First-principles data

## ordered RbCuSe0.5S0.5 in Amm2, orthorhombic
r²SCAN+rVV10 shifted to the HSE06 gap results
refractive index in the long-wavelength limit: 2.04
electronic contribution to the dielectric constant: 4.16
RI at 589 nm: 2.21
optical anisotropy Δn in the long-wavelength limit: 0.444
optical anisotropy Δn (589 nm): 0.726
direct absorption onset at α = 1 μm⁻¹: 2.65 eV